Simulation summary

[optB86b-vdW on r2SCAN geometries] Ag (space group Fm-3m), Ti on Ag's site: Ti site moment, m(Ti) = 0.73 Bohr magnetons